Q: What does rev-vdW-DF2 give for CF3C(O)CC(CF3)O* → CC(CF3)O* + CF3CO* on Ru(0001) (remark: not checked against measurements)?
A: The energy of reaction with all species adsorbed separately is -0.11 eV.